With PBEsol, we obtain for MoMnBr5 (space group C2/c) a formation energy of -0.64 eV per atom.
With PBEsol, we obtain for gamma-MnS (space group P6₃mc, hexagonal) (at 2 gigapascals) (remark: not the ground state) an orbital moment of the most magnetic element of 0.006 μB.
With PBEsol, we obtain for CsRbPtCl₄Br₂ (space group I4̄m2, tetragonal) a density of 4.452 g/cm³, a mean distance to the nearest neighbour of 2.641 Å, a lattice constant a of 7.318 Å, a lattice constant c of 9.959 Å and a mean distance from the Pt site to its 6 nearest neighbours of 2.374 Å.
Calculations on Sr3SiSe (space group Imma) with PBEsol yield a formation energy of -0.88 eV per atom.